First-principles data

crystal, symmetry, method, result
monoclinic HoMnFeCP, C2/m, r2SCAN, ρ 8.00 g/cm³; formation energy ΔE_cp relative to the most competing phases 103 meV atom⁻¹; density of states at the Fermi level 0.42 per eV per atom
tetragonal Mg2CoSe3 (magnesium cobalt selenide), P4/nmm, r2SCAN+rVV10, ρ 4.77 g/cm³; formation energy ΔE_cp relative to the most competing phases 73 meV atom⁻¹; cohesive energy per atom 3.80 eV atom⁻¹; density of states at the Fermi level 0.29 per eV per atom